Computed values

Task: estimate the PET-OMat-S (machine-learned potential) result for rhombohedral indium aluminum antimonide In4Al3Sb7 (R3m) (ordered R3m structure with 43% unlike-atom pairs).
Answer: E_rel (reference: R3m ordering, 29% unlike pairs) -0.353 meV atom⁻¹

Q: What does DFT-r2SCAN give for Ge5SSe3Te (R3m) (R3m order with 21% unlike pairs)?
A: The E_rel (reference: R3m ordering, 29% unlike pairs) is -0.161 meV atom⁻¹.

Task: estimate the DFT (LDA) result for rhombohedral lead cadmium tin telluride Pb3CdSnTe5 (R-3m) (ordered R3m structure with 14% unlike-atom pairs) (remark: doubtful: it includes the strain energy of another functional's geometry).
Answer: E_rel (reference: R3m ordering, 29% unlike pairs) 1.613 meV atom⁻¹

Task: estimate the PET-OMAD-S (machine-learned potential) result for Hg4Zn3Te7 (R3m) (R3m order with 14% unlike pairs).
Answer: E_rel (reference: R3m ordering, 29% unlike pairs) -0.069 meV atom⁻¹

Task: estimate the GFN1-xTB (tight binding) result for rhombohedral Sn3Si4Ge7 (R3m) (ordered R3m structure with 14% unlike-atom pairs).
Answer: E_rel (reference: R3m ordering, 29% unlike pairs) 9.800 meV atom⁻¹

Task: estimate the DFT-r2SCAN result for In7P4As3 (R3m) (R3m order with 43% unlike pairs).
Answer: E_rel (reference: R3m ordering, 29% unlike pairs) 0.108 meV atom⁻¹